First-principles data

rVV10 gives monoclinic C₆H₃Cl₃ (space group No. 15) (-2.4% biaxial strain in the (001) plane) (remark: doubtful) an electron effective mass of 2.72 m_e. GGA-PBEsol gives rhombohedral Al₃In₄N₂Sb₅ (space group No. 160) a formation energy of 0.15 eV/atom. r²SCAN gives TiRu3Al5 (space group Imm2) a volume of 16.7 Å³/atom. HSE predicts that rhombohedral BiLaBa₂O₆ (space group No. 148) has a calculated smallest direct gap of 3.942 eV. In the lab, BiLaBa2O6 (monoclinic double perovskite, C2/m) shows an optical gap of 1.77 eV (powder, diffuse reflectance). WC predicts that tetragonal Ni₄Pt (space group No. 87) (+2.4% biaxial strain in the (001) plane) has a magnetic moment of 0.58 μB/atom. HSE predicts that Ba3SrMg2Si4O14 (space group Cm) (+2% uniaxial strain along [010]) has a calculated smallest direct gap of 6.329 eV, an energy relative to the unstrained cell of 2.312 meV/atom and a uniaxial stress, positive in tension of 2.669 GPa. DFT-LDA gives AuSbO2 (space group C2/m) an electron effective mass of 1.04 m_e. BEEF-vdW gives triclinic SnPTe₃ (space group No. 2) (remark: doubtful: it includes the strain energy of another functional's geometry) an energy relative to the P21/m order of 3.382 meV/atom. N12 gives monoclinic C₁₆H₂₄Cl₄CuN₂ (space group No. 5) (remark: doubtful: it includes the strain energy of another functional's geometry) a formation energy of -0.24 eV/atom. GGA-PBEsol predicts that rhombohedral AlBiO₃ (+1% biaxial strain in the (11-20) plane, other dimensions held) has an energy relative to the unstrained cell of 1.783 meV/atom and a mean in-plane stress, positive in tension of 3.033 GPa. vdW-DF2 predicts that rhombohedral ordered YP₀.₈Sb₀.₂ (space group No. 166) has a density of states within about 0.2 eV of the Fermi level of 0.158 states/eV per atom. HSE12s gives trigonal Ti₄Si₂CN (space group No. 164) a lowest optical phonon at the zone centre (negative if imaginary) of 127.4 cm⁻¹. MGGAC gives Hf3Zr3GaBi2 (space group P-62m) (+4.5% biaxial strain in the (11-20) plane, other dimensions held) a density of states within about 0.2 eV of the Fermi level of 0.276 states/eV per atom. DFT-LDA gives tetragonal RhCdSi₂ (space group No. 129) (remark: doubtful: it includes the strain energy of another functional's geometry) a formation energy of -0.28 eV/atom. GGA-PBEsol predicts that orthorhombic Bi₃Ca₈PO₂ (space group No. 38) has a volume of 24.8 Å³/atom. GLLB-SC predicts that cubic Sc₂CdO₄ (space group No. 227) (at 4 GPa) has an electron effective mass of 0.44 m_e. GGA-PBEsol gives cubic IrCa₃O₆ (space group No. 225) (remark: doubtful) a volume of 13.3 Å³/atom. PET-OMat-S (machine-learned potential) predicts that monoclinic InHgAgTe₃ (space group No. 8) (Cm order with 57% unlike pairs) has a formation energy of -0.24 eV/atom. GGA-PBEsol gives MoW (space group P4/nmm) a calculated band gap of 0.00 eV. GGA-PBEsol predicts that orthorhombic VMoZrN₃ (space group No. 44) has a formation energy of -0.90 eV/atom. r²SCAN predicts that rhombohedral Sc₂GeO₄ (space group No. 166) (at 4.5 GPa) has a hole mass (harmonic mean over directions) of 2.272 m_e. r²SCAN+rVV10 gives GeCl3F3Si (space group C2/m) an electron effective mass of 0.83 m_e. r²SCAN gives tetragonal ordered In₀.₅Ga₀.₃₇₅Al₀.₁₂₅As (space group No. 115) (+3% uniaxial strain along [110], other dimensions held) an energy relative to the unstrained cell of 6.738 meV/atom and a uniaxial stress, positive in tension of 2.825 GPa. rev-vdW-DF2 gives rhombohedral V₃TaO₈ (space group No. 148) a volume of 9.6 Å³/atom.